Simulation summary

a free-standing (011) slab of nonpolar orthorhombic (Pbcn) ZrO₂ with 8 cation layers (reference cell for hkl: 5.0 × 5.6 × 5.2 Å, adsorbate loading per face: 2 H₂O per 38 Å²) was studied in r2SCAN+rVV10 (remark: not checked against measurements; the Pbcn crystal isn't quite a minimum; it may have no barrier to the lower form; only metastable), where its σ_surf along the 5.03 Å cell vector (tension-positive convention) equals 0.27 N/m, its diagonal component of the surface stress tensor perpendicular to the 5.03 Å lattice vector (tension taken as positive) equals 5.01 N/m and its unsigned shear surface stress along the cell's 5.03 Å side equals 0.00 N/m.